DFT results

aqueous reaction in which the HO2⁻ anion oxidizes the silicon–tin bond of the SiGeSn model cluster SiF3-SnH3, 1 M etchant, +3 explicit H2O, multi-step oxidation; LC-ωPBE-D3(BJ)/SMD//B3LYP-D4 (remark: this method missed its lab check); free energy of the seventh intermediate, an adduct, with respect to the isolated reactants at 25 °C -52.5 kJ mol⁻¹; Gibbs energy of the eighth transition state relative to the separated reactants (Sn-O forms, Si-Sn breaks and O-O breaks, 25 °C) 10.1 kJ/mol; relative Gibbs energy of the post-reaction complex (25 °C, separated reactants as zero) -523.3 kJ mol⁻¹
H3PO4-aided reaction of Si(NH2)2(OH)-N(SiH3)2 (SiN cluster model) with liquid water to break the Si-N bond, 3 additional explicit water molecules, 1 M etchant, associative mechanism; ωB97M-V/SMD//B3LYP-D4 (remark: this method missed its lab check); free energy of the seventh intermediate, an adduct, with respect to the isolated reactants at 25 °C -4.7 kJ mol⁻¹; Gibbs energy of the eighth transition state relative to the separated reactants (H transfer, 25 °C) 3.2 kJ/mol; Gibbs energy of the eighth intermediate relative to the separated reactants (adduct, 25 °C) -33.2 kJ/mol; Gibbs energy of the ninth transition state relative to the separated reactants (Si-N breaks, 25 °C) -21.7 kJ/mol; relative Gibbs energy of the post-reaction complex (25 °C, separated reactants as zero) -75.7 kJ mol⁻¹
aqueous reaction Si(NH2)2F-NHSiH3 + F⁻ (Si–N cleavage, SiN_x cluster model), 6 additional explicit water molecules, 1 M etchant, associative mechanism; PBE0-D3(BJ)/SMD//B3LYP-D4 (remark: this method missed its lab check); free energy of the seventh intermediate, an adduct, with respect to the isolated reactants at 25 °C 28.2 kJ mol⁻¹; Gibbs energy of the eighth transition state relative to the separated reactants (H transfer, 25 °C) 31.3 kJ/mol; Gibbs energy of the eighth intermediate relative to the separated reactants (adduct, 25 °C) 35.6 kJ/mol; relative Gibbs energy of the post-reaction complex (25 °C, separated reactants as zero) -20.8 kJ mol⁻¹
silicon nitride Si-N hydrolysis (aqueous, H2PO4⁻-assisted, cluster model SiF3-NHSiH3), 3 additional explicit water molecules, 1 M etchant, associative mechanism; ωB97M-V/SMD//B3LYP-D4 (remark: this method missed its lab check); free energy of the seventh intermediate, an adduct, with respect to the isolated reactants at 25 °C -30.9 kJ mol⁻¹; Gibbs energy of the eighth transition state relative to the separated reactants (Si-N breaks, 25 °C) -7.8 kJ/mol; relative Gibbs energy of the post-reaction complex (25 °C, separated reactants as zero) -45.1 kJ mol⁻¹
wet-etch step in which H3PO4 in water breaks the Si-N bond of the SiCN cluster model Si(NH2)3-NHSi(CH3)3, 3 additional explicit water molecules, 1 M etchant, associative mechanism; PBE0-D3(BJ)/SMD//B3LYP-D4 (remark: this method missed its lab check); free energy of the seventh intermediate, an adduct, with respect to the isolated reactants at 25 °C -106.2 kJ mol⁻¹; Gibbs energy of the eighth transition state relative to the separated reactants (H transfer, 25 °C) -69.9 kJ/mol; Gibbs energy of the eighth intermediate relative to the separated reactants (adduct, 25 °C) -80.1 kJ/mol; Gibbs energy of the ninth transition state relative to the separated reactants (Si-N breaks, 25 °C) -57.4 kJ/mol; relative Gibbs energy of the post-reaction complex (25 °C, separated reactants as zero) -123.4 kJ mol⁻¹